formula; symmetry; method; ΔE_f [eV per atom]
tetragonal SrCaSb (strontium calcium antimonide); I4/mmm, No. 139; GGA-PBEsol; -0.95
Ca2CdCuGa6; C222; vdW-DF3-opt2; -0.37